DFT results

When the gas-phase dissociation Si(OH)(OtBu)2⁺ → Si(OH)(OtBu) + OtBu⁺ (rearranged) is calculated with ωB97M-V//ωB97X-D3(BJ) (remark: not checked against measurements), the dissociation energy at 0 K is 3.00 eV.

When Br atom loss from gaseous CBrI3 to form CI3 is calculated with ωB97M-V//ωB97X-D3(BJ) (remark: not checked against measurements), the bond dissociation energy at 0 K is 2.14 eV.

When Ru(EtCp)(dmpd) adsorbed on Ru(0001) precovered with 1.3 (EtCp) per nm² (1.59 nm² cell, dmpd: 2,4-dimethylpentadienyl) is calculated with RPBE//rev-vdW-DF2 (remark: the same calculation in rev-vdW-DF2 missed its lab check on clean surfaces), the adsorption energy (negative if bound) is 1.00 eV and the change in adsorption energy from the clean surface (positive if weaker) is 0.38 eV.

We ran r2SCAN on r2SCAN+rVV10 geometries on a slab model of the orthorhombic Pca21 Hf0.5Zr0.5O2 (111) surface (free-standing, 5 cation layers) (polar axis: c, ordering: alternate Hf and Zr planes, adsorbate loading per face: 1 NH3 per 45 Å²) (remark: not checked against measurements; includes the effect of the field from its faces' net charge) and found that its excess energy per surface area (mean of both faces, relative to the crystal and free NH3 at 0 K) is 0.948 J/m², its energy relative to the bulk monoclinic (P21/c) phase and free NH3 at 0 K is 323.1 meV per cation and its energy change from the bare film (per NH3 taken up, negative if favorable) is -1.320 eV.

We ran optB88-vdW//rev-vdW-DF2 on COH_ads on nickel (111) (remark: the same calculation in rev-vdW-DF2 missed its lab check) and found that its formation energy (against CH4(g), H2O(g) and H2(g)) is 1.23 eV.

We ran DD-r2SCAN on the complex formed by a Ge atom occupying a Ga lattice site and the H interstitial in wurtzite GaN (space group P63mc, no. 186) (overall spin moment 0 μB when the defect charge is +2, 1 μB when it is +1, metastable arrangement when it is +2) (remark: one charge is never the lowest (negative U); the pair isn't bound at some charges; from an extrapolated curve; such barriers missed their lab check, and real ones can be far lower) and found that its classical capture barrier from the configuration-coordinate curves (electron capture at charge +2) is 0.08 eV, its Marcus capture barrier (electron capture at charge +2) is 0.02 eV and its Marcus capture barrier (hole capture at charge +1) is 0.10 eV.

We ran LAK on r2SCAN geometries on an O atom (bonded to 2 In and 1 Ga; 3.41 Å from the defect) at interstitial H (charge +1; as a hydroxyl; nearest metals Zn at 2.3 Å, In at 2.6 Å, In at 2.7 Å, In at 2.9 Å and In at 2.9 Å) in amorphous In-Ga-Zn oxide (In:Ga:Zn = 2:1:1) (remark: such values missed their lab check; a learned potential made the glass) and found that its quadrupole coupling C_Q of ¹⁷O is 4.72 MHz.

We ran rev-vdW-DF2 on SiH3(NiPr2) on the bare platinum (111) surface (coverage 0.94 per nm², reacted: split into SiC6H14N (on Pt) and 3 × H (on Pt), 3 Si-H bonds opened) (remark: the same calculation in r2SCAN+rVV10 missed its lab check; other products may be lower) and found that its reactive adsorption energy from the gas (negative if exothermic) is -4.35 eV.

We ran r2SCAN+rVV10//rev-vdW-DF2 on the reaction Ir(Me-amd)(CO)2* → Ir(CH3NC(CH3)NCH2)(CO)2* + H* on Al/Ir-terminated IrAl(110) (Me-amd: N,N'-dimethylacetamidinate) (remark: the same calculation in rev-vdW-DF2 missed its lab check) and found that its activation barrier from the adsorbed reactant is 0.59 eV and its energy of the transition state relative to the gas-phase reactant is -2.90 eV.

We ran r2SCAN+rVV10//rev-vdW-DF2 on the dissociation of adsorbed Mo(NH2)F into adsorbed Mo(NH2) and F on Mo/N-terminated β-Mo2N(001) (remark: the same calculation in rev-vdW-DF2 missed its lab check; the program warned about an electronic state) and found that its activation barrier from the adsorbed reactant is 1.04 eV.

We ran rev-vdW-DF2//r2SCAN+rVV10 on the reaction Si2H6(g) → Si2H5* + H* (dissociative adsorption) at the two atoms of one dimer (bare Si and bare Si) on clean Si(001)-2×1 (2.36 nm² cell) (remark: r2SCAN+rVV10 missed its lab check on barriers) and found that its activation barrier (from the adsorbed state) is 0.26 eV, its transition-state energy (relative to the separated reactants) is -0.35 eV, its reverse barrier is 1.96 eV and its overall barrier (largest rise from any state to a later one) is 0.26 eV.

When the •C≡Si3 defect near the interface of SiO2 on polar-face 4H-SiC in model 4 (0.8 Å into the 4H-SiC from interface 2, the C face, (000-1), of 4H-SiC against SiO2, total charge 0, reaction: C• + H2 → C-H + H) is calculated with r2SCAN + harmonic transition-state theory (remark: one path at one site in one model; only H's modes are counted; no tunnelling; the same calculation in HSE06 missed its lab check), the kinetic isotope effect on the forward rate, hydrogen over deuterium (at 125 °C) is 4.5, the kinetic isotope effect on the forward rate, hydrogen over deuterium (at 400 °C) is 2.9, the kinetic isotope effect on the reverse rate, hydrogen over deuterium (at 125 °C) is 2.8 and the kinetic isotope effect on the reverse rate, hydrogen over deuterium (at 400 °C) is 2.0.

We ran r2SCAN with semicore states on an O atom (bonded to 2 In and 2 Zn at 1.98 to 2.20 Å) in low-density amorphous InGaZnO4 (5.53 g/cm³) (non-defective cell, melt-quench realization 7) (remark: such values missed their lab check; a learned potential made the glass) and found that its quadrupole coupling C_Q of ¹⁷O is 1.26 MHz.

When an isolated pair of neutral B and Al atoms (lowest electronic state found, relative to the separate atoms) is calculated with scalar-relativistic LDA (remark: not checked against measurements), the interaction energy (0.7 Å apart) is 73.66 eV, the interaction energy (0.8 Å apart) is 47.95 eV, the interaction energy (0.9 Å apart) is 32.75 eV, the interaction energy (1 Å apart) is 22.97 eV, the interaction energy (1.1 Å apart) is 15.66 eV and the interaction energy (1.2 Å apart) is 10.22 eV.

We ran r2SCAN+rVV10 on the band of the rock of CH3 bonded to N (the 2nd highest in wavenumber of 3 such; 2 modes per cell) at the reacting site after the step N-H* + SiMe2(NMe2)2 → N-SiMe(NMe2)2* + CH4 on β-Si3N4(0001) covered with NH2 (6.0 nm⁻²) and NH (6.0 nm⁻²) (1.5 nm² supercell) (remark: not checked against measurements; the product may have lower forms) and found that its infrared intensity (per cell, field normal to the surface) is 1.8 km/mol.

We ran r2SCAN+rVV10 on a supported Rh_4 cluster on a single layer of MoTe2 (lowest in energy among the flat-lying isomers) (remark: the flat form isn't level) and found that its shortest Rh-Rh distance within the cluster is 2.41 Å, its shortest distance to a surface Te atom is 2.49 Å, its net Bader charge on the cluster is -0.81 e, its net Hirshfeld spin moment on the cluster is 0.1 μB and its adhesion energy against the free cluster frozen in this shape (positive if bound) is 7.81 eV.

When the conversion of adsorbed AlH(CH3)2F and adsorbed TaF4 into adsorbed Al(CH3)2F and adsorbed TaHF4 on Al-terminated Al3Ta(110) is calculated with harmonic transition-state theory on optB88-vdW//rev-vdW-DF2 (remark: the same calculation in rev-vdW-DF2 missed its lab check on barriers; no saddle, as the path falls straight to the products), the log10 of the forward rate constant in s⁻¹ (200 °C, per site at unit coverages) is 6.6, the log10 of the forward rate constant in s⁻¹ (300 °C, per site at unit coverages) is 7.5, the log10 of the forward rate constant in s⁻¹ (400 °C, per site at unit coverages) is 8.1 and the log10 of the backward rate constant in s⁻¹ (300 °C, per site at unit coverages) is 10.1.

When Ag substituting for one W atom at a depth of 5.1 Å in Si-terminated tetragonal WSi2(112) is calculated with rev-vdW-DF2, the height of Ag above the clean surface's top atoms is -5.08 Å, the displacement of Ag from the lattice site is 0.04 Å, the distance from Ag to the nearest Si is 2.65 Å, the distance from Ag to the nearest W is 3.22 Å, the Bader charge of Ag is -0.30 e and the largest displacement of a host atom is 0.15 Å.

We ran r2SCAN+rVV10 on Y-doped monoclinic HfO2 (P21/c) with Y on 6.25% of cation sites and charge-compensating vacancies on 1.56% of O sites (coherent with the (001) plane of the polar phase at -3% biaxial strain, in its own most stable orientation, one SQS supercell (Hf30Y2O63)) and found that its density is 10.227 g/cm³ and its effective polar phonon frequency is 365 cm-1.

We ran a mean-field microkinetic model on rev-vdW-DF2 (worse than guessing on published processes) on thermal ALD of TiSi2 on Si-terminated C54 TiSi2(111) using TiBr4 followed by SiH2Cl2 (doses: 10 Pa for 2 s then 100 Pa for 10 s, with 5 s purges) (remark: this model missed its lab check; saturation is unsure, as dense layers rebuild the surface; no growth of TiSi2; that may be false, as this functional puts deposition too far uphill) and found that its net Si growth per cycle (400 °C) is -0.16 atoms/nm² and its net Ti growth per cycle (400 °C) is -0.082 atoms/nm².

When a bilayer of α-In2Se3-type Ga2S3 (fourfold side up) on α-In2Se3-type Ga2S3 (fourfold side down) sliding from AbBcA BaCcB to AbBcA CbAaC stacking (stacking notation starts at the bottom, capitals mark anions) is calculated with optB86b-vdW (remark: not checked against measurements), the lattice constant (fixed at the lone layer's) is 3.610 Å, the change in the electrostatic potential step (vacuum above minus below) is -67.6 mV, the switchable 2D polarization (half the magnitude of the change in the vertical dipole per area) is 0.299 pC/m, the 2D elastic constant C11 of one layer is 103.8 N/m and the 2D elastic constant C12 of one layer is 41.6 N/m.

When an O atom (bonded to 2 Ge at 1.74 to 1.77 Å with an angle of 118°; 4.0 Å into the amorphous GeO2 from the interface) in a stack of GeO2/Ge(001) interface is calculated with HSE06 ΔSCF (remark: atoms' shifts narrowly missed their lab check; one small model of the interface), the core-level O 1s binding-energy shift (relative to the mean line inside the amorphous GeO2) is -0.15 eV.

When the reaction OH* + CF3C2H4SH → C3H4F3S* + H2O on amorphous SiO2 with 4.1 OH per nm² (1.45 nm² cell) is calculated with r2SCAN+rVV10 (remark: this method missed its lab check on barriers; an unconfirmed saddle; one patch of a glass that a learned potential made; the slab has a lower form), the activation barrier (from the adsorbed state) is 1.49 eV and the transition-state energy (relative to the separated reactants) is 0.67 eV.

When the 180-degree domain wall on (11-20) in R3c-phase LiNb0.364Ta0.636O3 (the Y wall, one random arrangement of 220 sites) is calculated with r2SCAN+rVV10 (remark: not checked against measurements), the wall energy is 112 mJ/m² and the mean barrier for the wall to move one step, held flat is 29 mJ/m².

We ran rev-vdW-DF2 on graphene-supported Ag_4 cluster (adsorption only, no surface reaction) (remark: the same calculation in r2SCAN+rVV10 missed its lab check; the flat form may be barely stable, or a saddle) and found that its energy of the heaped or upright form less the flat-lying form is -0.11 eV.

When a C atom (bonded to O and 2 C, and to Co of the surface; one of 2 alike) of intact adsorbed acetylacetone (enol) on adsorbate-free Co (0001) facet (surface concentration Γ = 1.19 nm⁻²) is calculated with r2SCAN+rVV10, the bond length C-O is 1.38 Å, the shortest bond length C-C is 1.47 Å, the longest bond length C-C is 1.51 Å, the bond length C-Co (to the surface) is 2.03 Å and the height above the adsorbate-free surface's top heavy atom is 2.2 Å.

When gaseous MoO2Cl⁻ (triplet, anion of: chlorodioxomolybdenum) is calculated with B2GP-PLYP-D3(BJ)//ωB97X-D3(BJ) (remark: the singlet is spin-contaminated, so the true gap may differ much; a ground state's spin is unsure), the electronic energy of the singlet relative to the triplet is 0.06 eV.

When a slab model of the orthorhombic Pca21 HfO2 (010) surface (free-standing, 6 cation layers) (polar axis ∥ c, uncapped, with in-plane lattice relaxation, areas quoted as cut) is calculated with r2SCAN+rVV10 (remark: this method missed its lab check), the change from the bulk in the spacing between cation layers 1 and 2 (counted from the surface, mean of both faces) is -3.5 %, the change from the bulk in the spacing between cation layers 2 and 3 (counted from the surface, mean of both faces) is 0.2 % and the change from the bulk in the spacing between cation layers 3 and 4 (counted from the surface, mean of both faces) is -0.7 %.

When rock salt ZnO with Mg on 8.33% of the cation sites (stress-free, one quasi-random Zn44Mg4O48 cell) is calculated with r2SCAN+rVV10, the effective coordination number of Zn is 6.0, the mean bond length of Zn is 2.126 Å, the effective coordination number of Mg is 6.0, the mean bond length of Mg is 2.104 Å, the effective coordination number of O is 6.0 and the mean bond length of O is 2.124 Å.

When an ordered monolayer of the phosphonic acid C10H6F17O3P (R-PO(OH)2 → RPO3H* + ½ H2, R = 1H,1H,2H,2H-perfluorodecyl) on Cu(100) (clean surface) (1-molecule cell, 2.25 molecules/nm²) is calculated with rev-vdW-DF2 (remark: this kind of calculation missed its lab check; such tilts were far too large), the tilt of the tails from the surface normal is 55 degrees.

We ran rev-vdW-DF2 on the formation of C2H6* and Zn* from Zn(C2H5)* and H* on Ir(111) (remark: this method puts whole depositions too far uphill) and found that its reaction energy (each species adsorbed separately) is -0.07 eV.

When gaseous B(tBu)Cl2 (name: (tert-butyl)dichloroborane) is calculated with ωB97M-V without VV10//ωB97X-D3(BJ) (remark: not checked against measurements), the mean static electronic polarizability is 13.5 Å³.